[r2SCAN shifted to the HSE06 gap] trigonal Rb₃AgPu₂O₉ (space group P3̄m1, #164): static index of refraction (electronic only) = 2.45, electronic contribution to the dielectric constant = 5.99, n(589 nm) = 2.80, birefringence Δn at long wavelengths = 0.036, birefringence at a wavelength of 589 nm = 0.109, direct absorption onset at α = 1 μm⁻¹ = 2.29 eV
[r2SCAN+rVV10 shifted to the HSE06 gap] monoclinic (NO₂)ClO₄ (space group C2/c, #15): static index of refraction (electronic only) = 1.66, electronic contribution to the dielectric constant = 2.75, n(589 nm) = 1.69, birefringence Δn at long wavelengths = 0.309, birefringence at a wavelength of 589 nm = 0.332, V_d = 30